Simulation summary

Within HSE06, the F$_{i}$–F$_{i}$ center in m-ZrO$_2$ (remark: F_i can rearrange into a lower defect) is found to have a binding energy (positive if they attract) (F_i(-1) + F_i(-1) → F_i–F_i(-2)) of -0.09 eV.